DFT results

Hf3NbN4 (R-3m), (11-20) surface, 7.9 Å film
functional: HISS
remark: doubtful: it includes the strain energy of another functional's geometry
surface energy: 2.88 J/m2

PtLa2Ba (R-3m), (11-20) face, 10.6 Å film
functional: optB88-vdW
work function: 1.73 eV

AlFeLa2O6 (R-3), neutral point defect H_i, 40-atom cell, from the pure elements
functional: DFT-HSE06
remark: not the ground state; doubtful: it includes the strain energy of another functional's geometry
defect formation energy: 1.42 eV

Bi4Mg2SrBa (I4mm), (100) face, 4.6 Å film
functional: DFT-PBEsol
ionization energy: 4.02 eV

Pd5PtLa8 (I-4), point defect Au_Pd (site 1 of 2), 1 in 10
functional: DFT (LDA)
remark: doubtful: it includes the strain energy of another functional's geometry
substitution energy: 0.09 eV

Sc2HfIn3 (P4/mmm), neutral Hf-on-In antisite (next to 4 Hf, 4 In and 4 Sc), 24-atom cell, from the pure elements
functional: SevenNet-l3i5 (machine-learned potential)
defect formation energy: 0.70 eV

Hf4Se (I-42d), (100) face, 8.2 Å film
functional: optB88-vdW
remark: doubtful: it includes the strain energy of another functional's geometry
surface energy: 1.47 J/m2

Pt2YMgSi2 (P-3m1), (11-20) face, 6.3 Å film
functional: DFT-r2SCAN
work function: 4.27 eV

CuPS (Pnma), point defect Te_P, 1 in 8
functional: r2SCAN+SOC
density of states within about 0.4 eV of the Fermi level: 0.146 states/eV per atom

W5Mo (C2/m), (110) surface, 6.0 Å film
functional: r2SCAN+SOC
work function: 4.17 eV

GaInPSb (Cm), (010) face, 4.2 Å film
functional: PBEsol+D3
computed smallest direct gap: 1.669 eV

VNb5 (C2/m), (010) face, 20.4 Å film
functional: DFT-r2SCAN
density of states within about 0.2 eV of the Fermi level: 1.369 states/eV per atom